Simulation summary

HSE06 run on BaAgI3 (C2/m), (001) surface, 15.2 Å film finished: ionization potential = 5.95 eV